Computed values

Ba$_{2}$YIrO$_{6}$ (Fm-3m)
functional: r²SCAN
elastic stiffness constant C$_{11}$: 298 GPa
elastic stiffness constant C$_{12}$: 79.8 GPa
elastic stiffness constant C$_{44}$: 61.3 GPa

AcH$_{3}$F$_{6}$ (R3m)
functional: r²SCAN
elastic stiffness constant C$_{11}$: 77.9 GPa
elastic stiffness constant C$_{12}$: 36.0 GPa
elastic stiffness constant C$_{13}$: 42.8 GPa
elastic stiffness constant C$_{33}$: 91.5 GPa
elastic stiffness constant C$_{44}$: 8.9 GPa
elastic stiffness constant C$_{14}$: -12.2 GPa

CsKCd2Sb2 (P-3m1)
functional: r²SCAN+rVV10
elastic stiffness constant C$_{11}$: 74.3 GPa
elastic stiffness constant C$_{12}$: 26.2 GPa
elastic stiffness constant C$_{13}$: 9.9 GPa
elastic stiffness constant C$_{33}$: 24.1 GPa
elastic stiffness constant C$_{44}$: 12.9 GPa
elastic stiffness constant C$_{14}$: 2.4 GPa

β-iron tetraphosphide
functional: r²SCAN
elastic stiffness constant C$_{46}$: 14.6 GPa

Mg$_{3}$Si$_{2}$O$_{5}$(OH)$_{4}$ (P31m)
functional: r²SCAN+rVV10
elastic stiffness constant C$_{11}$: 240 GPa
elastic stiffness constant C$_{12}$: 86.5 GPa
elastic stiffness constant C$_{13}$: 17.5 GPa
elastic stiffness constant C$_{33}$: 91.6 GPa
elastic stiffness constant C$_{44}$: 10.7 GPa
elastic stiffness constant C$_{15}$: -2.0 GPa

Sr$_{2}$BiCuO$_{6}$ (C2/m)
functional: r²SCAN
elastic stiffness constant C$_{11}$: 133 GPa
elastic stiffness constant C$_{12}$: 63.6 GPa
elastic stiffness constant C$_{13}$: 55.1 GPa
elastic stiffness constant C$_{22}$: 207 GPa
elastic stiffness constant C$_{23}$: 97.5 GPa
elastic stiffness constant C$_{33}$: 247 GPa

C3H6NNaO4 (P21/c)
functional: r²SCAN+rVV10
elastic stiffness constant C$_{46}$: -1.8 GPa

Sc3NiCu2 (Cmmm)
functional: r²SCAN
elastic stiffness constant C$_{11}$: 160 GPa
elastic stiffness constant C$_{12}$: 69.7 GPa
elastic stiffness constant C$_{13}$: 75.0 GPa
elastic stiffness constant C$_{22}$: 166 GPa
elastic stiffness constant C$_{23}$: 74.5 GPa
elastic stiffness constant C$_{33}$: 155 GPa

KCu$_{3}$P$_{3}$O$_{8}$F$_{6}$ (C2/c)
functional: r²SCAN
elastic stiffness constant C$_{46}$: -1.8 GPa

Ti$_{3}$AlN (Cmcm)
functional: r²SCAN
elastic stiffness constant C$_{11}$: 323 GPa
elastic stiffness constant C$_{12}$: 88.5 GPa
elastic stiffness constant C$_{13}$: 102 GPa
elastic stiffness constant C$_{22}$: 237 GPa
elastic stiffness constant C$_{23}$: 91.3 GPa
elastic stiffness constant C$_{33}$: 298 GPa

YMgPt$_{4}$ (F-43m)
functional: r²SCAN
elastic stiffness constant C$_{11}$: 248 GPa
elastic stiffness constant C$_{12}$: 142 GPa
elastic stiffness constant C$_{44}$: 81.0 GPa

gallium (Ga) (Cmcm)
functional: r²SCAN
elastic stiffness constant C$_{11}$: 100 GPa
elastic stiffness constant C$_{12}$: 47.0 GPa
elastic stiffness constant C$_{13}$: 45.0 GPa
elastic stiffness constant C$_{22}$: 103 GPa
elastic stiffness constant C$_{23}$: 47.8 GPa
elastic stiffness constant C$_{33}$: 80.5 GPa

BaIn$_{2}$ (Imma)
functional: r²SCAN
elastic stiffness constant C$_{11}$: 66.7 GPa
elastic stiffness constant C$_{12}$: 16.2 GPa
elastic stiffness constant C$_{13}$: 21.8 GPa
elastic stiffness constant C$_{22}$: 66.0 GPa
elastic stiffness constant C$_{23}$: 24.6 GPa
elastic stiffness constant C$_{33}$: 54.5 GPa

Mg$_{3}$Rh$_{3}$Sb (R-3m)
functional: r²SCAN
elastic stiffness constant C$_{11}$: 221 GPa
elastic stiffness constant C$_{12}$: 92.8 GPa
elastic stiffness constant C$_{13}$: 72.7 GPa
elastic stiffness constant C$_{33}$: 172 GPa
elastic stiffness constant C$_{44}$: 48.5 GPa
elastic stiffness constant C$_{14}$: 10.4 GPa

BiMg$_{2}$CrO$_{6}$ (Cmcm)
functional: r²SCAN+U
elastic stiffness constant C$_{11}$: 181 GPa
elastic stiffness constant C$_{12}$: 49.7 GPa
elastic stiffness constant C$_{13}$: 51.6 GPa
elastic stiffness constant C$_{22}$: 117 GPa
elastic stiffness constant C$_{23}$: 40.8 GPa
elastic stiffness constant C$_{33}$: 233 GPa

CsRb$_{2}$PdF$_{5}$ (P4/mbm)
functional: r²SCAN
elastic stiffness constant C$_{11}$: 42.5 GPa
elastic stiffness constant C$_{12}$: 17.4 GPa
elastic stiffness constant C$_{13}$: 22.3 GPa
elastic stiffness constant C$_{33}$: 51.5 GPa
elastic stiffness constant C$_{44}$: 14.1 GPa
elastic stiffness constant C$_{66}$: 15.5 GPa

AgMo$_{2}$O$_{2}$(PO$_{4}$)(P$_{2}$O$_{7}$) (P2$_{1}$/c)
functional: r²SCAN+U
elastic stiffness constant C$_{11}$: 223 GPa
elastic stiffness constant C$_{12}$: 9.4 GPa
elastic stiffness constant C$_{13}$: 38.4 GPa
elastic stiffness constant C$_{22}$: 96.9 GPa
elastic stiffness constant C$_{23}$: 49.6 GPa
elastic stiffness constant C$_{33}$: 84.1 GPa

Y4Sb3As (Cmmm)
functional: r²SCAN+rVV10
elastic stiffness constant C$_{44}$: 31.6 GPa
elastic stiffness constant C$_{55}$: 73.2 GPa
elastic stiffness constant C$_{66}$: 31.3 GPa

BiNi$_{2}$BP$_{2}$O$_{10}$ (P2$_{1}$/m)
functional: r²SCAN+U
elastic stiffness constant C$_{46}$: 24.7 GPa

Ba$_{3}$Pd$_{4}$Ag$_{2}$ (C2/m)
functional: r²SCAN
elastic stiffness constant C$_{44}$: 19.2 GPa
elastic stiffness constant C$_{55}$: 16.6 GPa
elastic stiffness constant C$_{66}$: 13.6 GPa
elastic stiffness constant C$_{15}$: -9.8 GPa
elastic stiffness constant C$_{25}$: 7.4 GPa
elastic stiffness constant C$_{35}$: 7.8 GPa

MgRu$_{2}$P (Cmcm)
functional: r²SCAN
elastic stiffness constant C$_{44}$: 110 GPa
elastic stiffness constant C$_{55}$: 102 GPa
elastic stiffness constant C$_{66}$: 74.8 GPa

BiNbF$_{10}$ (P-1)
functional: r²SCAN+rVV10
elastic stiffness constant C$_{45}$: 0.0 GPa
elastic stiffness constant C$_{46}$: 0.2 GPa
elastic stiffness constant C$_{56}$: 1.2 GPa

HgZnSn$_{2}$Sb$_{4}$ (I-4)
functional: r²SCAN+rVV10
elastic stiffness constant C$_{11}$: 68.1 GPa
elastic stiffness constant C$_{12}$: 38.1 GPa
elastic stiffness constant C$_{13}$: 37.6 GPa
elastic stiffness constant C$_{33}$: 68.2 GPa
elastic stiffness constant C$_{44}$: 31.1 GPa
elastic stiffness constant C$_{66}$: 31.1 GPa

InSbTe$_{3}$ (Pnma)
functional: r²SCAN+rVV10
elastic stiffness constant C$_{11}$: 18.5 GPa
elastic stiffness constant C$_{12}$: 12.8 GPa
elastic stiffness constant C$_{13}$: 13.2 GPa
elastic stiffness constant C$_{22}$: 49.4 GPa
elastic stiffness constant C$_{23}$: 9.8 GPa
elastic stiffness constant C$_{33}$: 33.9 GPa

SrRh$_{6}$Sb$_{3}$As (P-6m2)
functional: r²SCAN
elastic stiffness constant C$_{11}$: 243 GPa
elastic stiffness constant C$_{12}$: 116 GPa
elastic stiffness constant C$_{13}$: 125 GPa
elastic stiffness constant C$_{33}$: 227 GPa
elastic stiffness constant C$_{44}$: 69.2 GPa

YCoNiP2 (I-4m2)
functional: r²SCAN
elastic stiffness constant C$_{11}$: 295 GPa
elastic stiffness constant C$_{12}$: 63.3 GPa
elastic stiffness constant C$_{13}$: 105 GPa
elastic stiffness constant C$_{33}$: 235 GPa
elastic stiffness constant C$_{44}$: 122 GPa
elastic stiffness constant C$_{66}$: 82.2 GPa

La$_{3}$CrAl$_{3}$Ge$_{2}$ (P-62m)
functional: r²SCAN
elastic stiffness constant C$_{11}$: 111 GPa
elastic stiffness constant C$_{12}$: 36.7 GPa
elastic stiffness constant C$_{13}$: 50.4 GPa
elastic stiffness constant C$_{33}$: 154 GPa
elastic stiffness constant C$_{44}$: 75.0 GPa

La$_{6}$Ge$_{2}$SiSe$_{3}$ (C2/m)
functional: r²SCAN+rVV10
elastic stiffness constant C$_{46}$: -10.0 GPa

Sc$_{3}$Se$_{4}$ (Cmmm)
functional: r²SCAN
elastic stiffness constant C$_{11}$: 108 GPa
elastic stiffness constant C$_{12}$: 25.5 GPa
elastic stiffness constant C$_{13}$: 47.8 GPa
elastic stiffness constant C$_{22}$: 163 GPa
elastic stiffness constant C$_{23}$: 22.8 GPa
elastic stiffness constant C$_{33}$: 131 GPa

BaLa$_{2}$NbN$_{4}$ (Cmcm)
functional: r²SCAN
elastic stiffness constant C$_{11}$: 176 GPa
elastic stiffness constant C$_{12}$: 62.2 GPa
elastic stiffness constant C$_{13}$: 72.3 GPa
elastic stiffness constant C$_{22}$: 162 GPa
elastic stiffness constant C$_{23}$: 72.4 GPa
elastic stiffness constant C$_{33}$: 182 GPa

Hf$_{8}$N$_{5}$ (P-4m2)
functional: r²SCAN
elastic stiffness constant C$_{11}$: 314 GPa
elastic stiffness constant C$_{12}$: 214 GPa
elastic stiffness constant C$_{13}$: 132 GPa
elastic stiffness constant C$_{33}$: 338 GPa
elastic stiffness constant C$_{44}$: 125 GPa
elastic stiffness constant C$_{66}$: 77.9 GPa

Ho$_{3}$FeB$_{7}$ (Cmcm)
functional: r²SCAN
elastic stiffness constant C$_{44}$: 167 GPa
elastic stiffness constant C$_{55}$: 171 GPa
elastic stiffness constant C$_{66}$: 167 GPa